{"formula": "amorphous InGaZnO4 of low density (4.75 g/cm³)", "case": "In atom (neighbours O at 2.13, 2.14, 2.14, 2.23 and 2.29 Å; H at 1.90 Å; nearest metal Zn at 2.99 Å; 1.9 Å from the defect) at interstitial H (charge -1; as H on metal; nearest metals In at 1.9 Å, In at 1.9 Å, Ga at 3.2 Å, Ga at 3.2 Å and Zn at 3.3 Å)", "xc": "r2SCAN", "remark": "not checked against measurements; a learned potential made the glass; usually not the lowest form at this charge; includes a lasting rearrangement of the glass; without the cell's charged background, about 0.2 eV higher per unit of positive charge; with the core hole its sign may differ", "In 1s binding energy shift without final-state effects, relative to the In average in the defect-free film [eV]": -0.16, "In 1s BE shift (initial state only, same atom, defective minus pristine) [eV]": -0.12}